DFT results

| crystal | system | method | remark | adsorption energy relative to ½ [AlMe2Cl]2 [eV] |
|---|---|---|---|---|
| AlMe2Cl adsorbed on GaN(0001), with NH2 on three in four of the top Ga atoms and NH3 on the rest | molecular adsorption, coverage 0.95 nm⁻² | RPBE-D3//r2SCAN+rVV10 | not checked against measurements; the slab has an unscreened polarization field | -0.66 |